- Sc at the Σ5 (001) twist grain boundary in fcc Cu, substituting on the most open Cu site, one solute atom per 0.64 nm²: r2SCAN (remark: this method missed its lab check; may depend strongly on the coverage) energy change on moving the solute from a substitutional site in bulk Cu to the segregation site -0.70 eV